hexagonal CaZn2Pd3 (P6/mmm) was studied in PET-OMat-S (machine-learned potential) (remark: doubtful: the cell and its end members may not have kept one structure), where its enthalpy of mixing ΔH_mix from the P6/mmm end members CaPd5 and CaZn5 equals -324.9 meV atom⁻¹.